Simulation summary

Formula	Space group	Case	Method	Remark	Result	measured
Pb2ZrTiO6	P4/mmm	-	DFT-LDA	-	volume 12.9 Å3/atom	-
orthorhombic SiC (silicon carbide)	Pmma	-	PET-OMAD-S (machine-learned potential)	doubtful: it relaxed to a cell whose proportions differ from the given one's by over 8%	lowest optical phonon frequency at Γ (imaginary shown as negative) 188.4 cm-1	-
orthorhombic AgCdPO4	Cmcm	-	HSE06@PBE	-	theoretical minimum vertical band gap 3.594 eV	-
GeSb2Se2Te2	-	ultrathin sheet, uniaxial ε = +0.75% along the shortest lattice translation	rVV10	doubtful	electron affinity (EA) 5.66 eV	-
ScBP2	P-3m1	-	DFT (PBEsol)	-	volume 14.7 Å3/atom	-
trigonal Zr3LaSrLiO9	P3m1	-	SevenNet-0 (machine-learned potential)	-	volume 14.8 Å3/atom	-
tetragonal NbHfCN	P4/mmm	-	DFT (PBE)	-	electronic density of states near the Fermi level (within about 0.2 eV) 0.352 states/eV per atom; ⟨vF⟩ 7.964 10⁵ m/s; G_VRH 182.2 GPa; Hill-averaged Young's modulus 450.8 GPa; c11 543.7 GPa; c12 213.8 GPa	-
CuPt-ordered GaInP2	-	at p = 1.5 GPa	GW (G₀W₀@PBE)	-	theoretical minimum vertical band gap 1.576 eV	GaInP2 (R3m) at ambient pressure: band gap = 1.8 eV (spontaneously ordered sample, approximate value)